Within HSE06+D3(BJ), C2 Mg1 N2 S2 (space group P21/c) (on the lattice of C2HgN2S2) (remark: without LO-TO splitting) is found to have a highest zone-center phonon of 2212 cm⁻¹.
Within PBEsol, Au1 Pt1 Sr2 (space group Amm2) (remark: without LO-TO splitting) is found to have a highest zone-center phonon of 141 cm⁻¹.
Within PBEsol, B1 Hf3 P2 Ru3 (space group P-62m) (remark: without LO-TO splitting) is found to have a highest zone-center phonon of 422 cm⁻¹.
Within PET-MAD-S 1.6 (machine-learned potential), Al4 Cu1 W1 (space group I4/mmm) (remark: without LO-TO splitting) is found to have a highest zone-center phonon of 378 cm⁻¹.